With r²SCAN+SOC, we obtain for YCd3 [Fm-3m, cubic] (r2SCAN structure) a v_F (Fermi-surface average) of 9.17 ×10⁵ m/s. With PBE0-D3(BJ) on r²SCAN+rVV10 geometries, we obtain for one He atom in HfO2 in the amorphous state (at one cell's lowest site, centred 2.13 Å from the nearest atom of the undisturbed glass, closest contact He to O 2.24 Å) (remark: not checked against measurements; a learned potential made the glass) an E(host + dissolved gas) − E(host) − E(free gas) of 0.58 eV. With rev-vdW-DF2, we obtain for OCCHCO_ads on ruthenium (10-11) a net Bader charge of the adsorbate of -1.28 e, a work-function difference between the surface with and without the adsorbate, one adsorbate per 0.93 nm² of 0.04 eV and a largest harmonic frequency of the adsorbed species of 3030 cm^-1. With RPBE + defect scattering theory, we obtain for an Ir-for-Ti substitution in TiSi2 [Fddd, orthorhombic] (with a the shortest axis and c the longest) (remark: not checked against measurements) a Δρ_0,avg/c in the dilute limit of 29.0 μΩ cm per at.%. Calculations on one impact of a neutral 25 eV Ar atom on rearranged form of amorphous SiO2 with F (incident along the normal, aimed at a point 0.1 Å from the middle of the widest gap between the top atoms, on a line that passes 1.84 Å from F 0.5 Å below the top and 1.56 Å from O 1.2 Å below the top, slab at 0 K, at the moment of the greatest force on the projectile) with r2SCAN meta-GGA (remark: not checked against measurements; one trajectory, not a mean; a learned potential made the glass) yield a P.E. w.r.t. the resting slab and a non-interacting projectile of 12.65 eV. Calculations on an O atom (neighbours Ga at 1.85 Å (which has 4 O), Ga at 1.99 Å (5 O), In at 2.24 Å (6 O), In at 2.47 Å (6 O); 2.54 Å from the defect) at an O vacancy (charge +2; the missing O was bonded to 1 In and 2 Ga; nearest metals Ga at 2.1 Å, In at 2.4 Å, Ga at 2.5 Å, Ga at 3.2 Å and Ga at 3.4 Å) in amorphous oxide with a metal composition of In:Ga:Zn = 1:2:1 with r²SCAN with half a core hole (remark: such values missed their lab check; a learned potential made the glass) yield an O K-edge onset energy relative to that of the same atom in the defect-free cell of 0.21 eV and a shift of the intensity-weighted mean energy of the O K-edge absorption vs. the same atom with the defect absent of 0.03 eV. Calculations on one Rh atom on free-standing monolayer 1H-MoS2 with a 21.8° tilt boundary of pentagons and heptagons, with S-S bonds with r²SCAN+rVV10 (remark: not checked against measurements; a trap on the path costs more to leave; assumes that the spin changes freely; leaving the opening costs more) yield a through-sheet diffusion barrier from where the atom lands of 0.76 eV. Calculations on one H2O molecule incorporated in a-InGaZnO4 (intact or as two OH groups) (at a site beside a void where it rests at charge 0 as two hydroxyls, with O bonded to Zn at 2.09 Å, In at 2.16 Å, In at 2.56 Å, and O bonded to In at 2.16 Å, In at 2.18 Å, Fermi level at the conduction band minimum, against water vapour) with HISS (remark: a learned potential made the glass; not checked against measurements, and a related check on crystals missed; without dispersion; one site in one model) yield a defect formation energy E^f[X^q] for q = 0 of -0.64 eV. Calculations on a C atom (in C8H24N4Ta; bonded to 3 H and N; one of 8 alike) of reacted Ta(NMe2)5 (split into C8H24N4Ta (on Mo and O) and C2H6N (on Mo)) on p(2×1)-O/Mo(110) (0.5 ML, threefold hollow) (coverage 0.89 per nm²) with r²SCAN+rVV10 (remark: other products may be lower) yield an interatomic distance between bonded C and H atoms of 1.09 Å, an interatomic distance between bonded C and N atoms of 1.48 Å and a height above the topmost non-hydrogen atom of the adsorbate-free surface of 1.6 Å. With ωB97M-V/SMD//B3LYP-D4 with no outer waters, we obtain for aqueous [ZrF2(H2O)6]²⁺ (dodecahedral, singlet) a WBO(Zr–F) of 0.73, a lowest Zr–O(H2O) WBI of 0.30 and a maximum Zr–OH₂ Wiberg bond index of 0.36. With transition-state theory on HSE06-D3(BJ)//r²SCAN+rVV10, we obtain for the etch step (*Si)2(*SiH)Si(OH) + H2O(g) + H2O(g) → (*Si)(*SiH)Si(OH)2 + *SiH + H2O(g) (H2O breaking the Si-Si back bond, with a second H2O as the proton's relay) on Si(100)-(2×1) bearing one H and one OH per dimer, with the OH groups lined up along one side of the row (1.18 nm² cell) (remark: r2SCAN+rVV10 missed its lab check on barriers; a higher saddle may lie on the way) a log10(k/s⁻¹) from the adsorbed state at 25 °C of -17.8, a log10(k/s⁻¹) from the adsorbed state at 250 °C of -5.2 and a log10(k/s⁻¹) from the adsorbed state at 600 °C of 1.6. Calculations on an isolated neutral Be–Ge atom pair (lowest electronic state found, relative to the separate atoms) with scalar-relativistic MP2 (remark: not checked against measurements) yield a V(r = 0.8 Å) of 61.88 eV, a V(r = 0.9 Å) of 40.45 eV, a V(r = 1 Å) of 27.36 eV, a V(r = 1.1 Å) of 18.87 eV, a V(r = 1.2 Å) of 13.06 eV and a V(r = 1.3 Å) of 8.730 eV.